Computed values

the product complex of the gas-phase reaction Zr(N(CH3)2)4 + HOSiH2OSiH2OH → Zr(OSiH2OSiH2OH)(N(CH3)2)3 + HN(CH3)2 (singlet; second reactant: a molecular model of a pair of neighbouring silanols; surface modeled: silica) was studied in PBE0-D3(BJ)//ωB97X-D3(BJ) (remark: not checked against measurements), where its H(298 K) − ΣH(free reactants, 298 K) equals -192.6 kJ mol⁻¹.